r2SCAN+rVV10 predicts that trigonal ordered NbW₀.₅Mo₀.₅Se₄ (space group P3m1) has a density of states within about 0.4 eV of the Fermi energy of 0.379 states/eV per atom. HSE06+D3(BJ) predicts that the neutral tellurium vacancy (V_Te) in monoclinic Cu₂Te (space group C2/m) (supercell of 24 atoms) has a density of states within about 0.4 eV of the Fermi energy of 0.196 states/eV per atom. optB86b-vdW predicts that tetragonal NbFePd₁₄ (space group P4/mmm) has a density of states within about 0.4 eV of the Fermi energy of 1.084 states/eV per atom, a spin polarisation in the vicinity of the Fermi level of -10.63 % and a largest single-site spin moment (m_max) of 3.229 Bohr magnetons. DFT-PBEsol gives Co substituting for Pd (next to 8 Pd, 2 Pt and 2 Rh) in RhPtPd6 (space group P4/mmm) (1 in 24) a density of states within about 0.4 eV of the Fermi energy of 1.572 states/eV per atom, a spin polarisation in the vicinity of the Fermi level of -8.09 % and a largest single-site spin moment (m_max) of 2.202 Bohr magnetons. DFT-PBEsol gives a lithium-on-magnesium substitution (Li_Mg) (next to 2 Ir, 5 La, 4 Mg and 1 Rh) in orthorhombic Mg₄La₂IrRh (space group Amm2) (1 out of 12) a density of states within about 0.4 eV of the Fermi energy of 0.645 states/eV per atom. rev-vdW-DF2 gives neutral antisite tin on the niobium sublattice (Sn_Nb) (site 1 of 2) in monoclinic SnHfNb₂S₈ (space group P2/m) (supercell of 24 atoms) a density of states within about 0.4 eV of the Fermi energy of 0.380 states/eV per atom. DFT (LDA) gives monoclinic BaCaPdAg (space group C2) a density of states within about 0.4 eV of the Fermi energy of 0.502 states/eV per atom. rMS-RPBEl gives orthorhombic Lu₂Pt (space group Pnma) a density of states within about 0.4 eV of the Fermi energy of 0.835 states/eV per atom. DFT-PBEsol predicts that Zn substituting for Co in RhCo8S8 (space group I4/mmm) (1 in 16) has a density of states within about 0.4 eV of the Fermi energy of 0.450 states/eV per atom. SCAN predicts that rhombohedral ordered Ge₀.₁₂₅Si₀.₈₇₅ (space group R3̄m) has a density of states within about 0.4 eV of the Fermi energy of 0.440 states/eV per atom. DFT-r2SCAN gives a silicon-on-aluminum substitution (Si_Al) (next to 6 Cu) in monoclinic TiCu₇Al₅ (space group C2) (1 out of 10) a density of states within about 0.4 eV of the Fermi energy of 0.332 states/eV per atom. DFT (LDA) gives trigonal Zr₃MoAl₂N₂ (space group P3m1) a density of states within about 0.4 eV of the Fermi energy of 0.446 states/eV per atom. DFT-HSE06 gives a scandium-on-hafnium substitution (Sc_Hf) in tetragonal HfAsP (space group P4/nmm) (1 out of 8) a density of states within about 0.4 eV of the Fermi energy of 0.275 states/eV per atom. DFT-PBEsol predicts that SnSi3 (space group P3m1) has a density of states within about 0.4 eV of the Fermi energy of 0.111 states/eV per atom. DFT-PBEsol gives a lithium-on-zinc substitution (Li_Zn) (site 1 of 4) in orthorhombic IrCuZn₆ (space group Pmm2) (1 out of 24) a density of states within about 0.4 eV of the Fermi energy of 0.302 states/eV per atom. DFT-r2SCAN gives the neutral nitrogen self-interstitial (Nᵢ) in orthorhombic Ba₅TaN₄F₂ (space group Amm2) (supercell of 36 atoms) a density of states within about 0.4 eV of the Fermi energy of 0.000 states/eV per atom.